First-principles data

According to HSE06, Na<sub>4</sub>TlBr<sub>5</sub> in Immm has a calculated energy gap of 3.73 eV.
According to r²SCAN, MgSi<sub>16</sub>O<sub>32</sub> in P2/m has a calculated energy gap of 2.82 eV.
According to HSE06, KPuTiO<sub>6</sub> in P-31c has a calculated energy gap of 3.10 eV.
According to HSE06, NaAcI4 in C2/m has a calculated energy gap of 3.44 eV.
At the HSE06 level, FeF<sub>3</sub> in C2/m shows a calculated energy gap of 5.13 eV.
At the HSE06 level, CrTi<sub>6</sub>S<sub>12</sub> in C2/m shows a calculated energy gap of 0.00 eV.
At the HSE06 level, Gd<sub>3</sub>Ta<sub>2</sub>N<sub>6</sub> in I4/mmm shows a calculated energy gap of 0.00 eV.
At the HSE06 level, Tl<sub>3</sub>LaY<sub>2</sub>Se<sub>6</sub> in C2/m shows a calculated energy gap of 1.87 eV.
At the HSE06 level, C<sub>18</sub>H<sub>17</sub>BrN<sub>2</sub>O<sub>2</sub> in P2<sub>1</sub> shows a calculated energy gap of 4.07 eV.
At the HSE06 level, LiSc2TaO6 in R3 shows a calculated energy gap of 5.95 eV.
According to HSE06, Cs<sub>3</sub>Pu<sub>2</sub>ZrTe<sub>6</sub> in C2/m has a calculated energy gap of 0.60 eV.
According to HSE06, K3Cu2MnBr9 in P-3m1 has a calculated energy gap of 0.00 eV.
According to HSE06, Rb<sub>3</sub>TlTe<sub>2</sub>O<sub>8</sub> in P-3m1 has a calculated energy gap of 3.46 eV.
At the HSE06 level, CaLa<sub>2</sub>CoO<sub>6</sub> in P-1 shows a calculated energy gap of 3.10 eV.
At the HSE06 level, C<sub>8</sub>H<sub>10</sub>O<sub>4</sub> in P2<sub>1</sub>/c shows a calculated energy gap of 2.87 eV.
At the r²SCAN level, Nb2V4Fe3N3 in C2/c shows a calculated energy gap of 0.00 eV.
According to r²SCAN, CaPd<sub>2</sub>Zn<sub>10</sub> in Fmmm has a calculated energy gap of 0.00 eV.
According to r²SCAN+rVV10, La<sub>4</sub>AsTe<sub>3</sub> in R-3m has a calculated energy gap of 0.00 eV.
At the HSE06 level, CaRh<sub>2</sub>Ge<sub>2</sub> in I4/mmm shows a calculated energy gap of 0.00 eV.
According to HSE06, HgV<sub>2</sub>Se<sub>4</sub> in C2/m has a calculated energy gap of 0.00 eV.
At the r²SCAN+U level, Cs2CoF6 in Fm-3m shows a calculated energy gap of 2.26 eV.
At the HSE06 level, YOsRhSi<sub>2</sub> in I-4m2 shows a calculated energy gap of 0.00 eV.
At the HSE06 level, K<sub>3</sub>PrAc<sub>2</sub>Se<sub>6</sub> in C2/m (remark: 4f levels left out) shows a calculated energy gap of 3.04 eV.
According to r²SCAN, Sc3Ru in Pnma has a calculated energy gap of 0.00 eV.
According to r²SCAN, Cu5Au2Zn in I4/mmm has a calculated energy gap of 0.00 eV.
At the HSE06 level, MgFeNi2C in No. 123 shows a calculated energy gap of 0.00 eV.
At the r²SCAN+rVV10 level, C12H14Cl2N2Zn in C2/c shows a calculated energy gap of 4.11 eV.
According to r²SCAN, Sr2Pd4GaGe3 in P-4m2 has a calculated energy gap of 0.00 eV.
According to HSE06, Ca<sub>2</sub>ZrSnO<sub>6</sub> in R3 has a calculated energy gap of 5.99 eV.
According to HSE06, Li<sub>4</sub>AlOsO<sub>6</sub> in C2 has a calculated energy gap of 2.81 eV.
At the HSE06 level, C<sub>12</sub>H<sub>22</sub>N<sub>4</sub> in P-1 shows a calculated energy gap of 4.15 eV.
At the HSE06 level, LiAuI<sub>2</sub> in R-3m shows a calculated energy gap of 3.19 eV.